Q: What does r²SCAN give for an O atom (bonded to 1 Ga and 3 Zn; 3.34 Å from the defect) at an O vacancy holding one H (charge -1; as H on metal; the missing O was bonded to 3 In and 1 Ga; nearest metals Zn at 1.4 Å, In at 1.8 Å, In at 2.3 Å, Ga at 3.0 Å and Ga at 3.5 Å) in low-density a-InGaZnO4 (ρ = 5.53 g/cm³) (remark: such values missed their lab check; a learned potential made the glass; metals trap two of the electrons, and in HSE06 such forms are almost never as stable as charge +1; includes a lasting rearrangement of the glass)?
A: The nuclear quadrupole coupling constant C_Q of ¹⁷O is 2.86 MHz and the electric-field-gradient (EFG) asymmetry η is 0.57.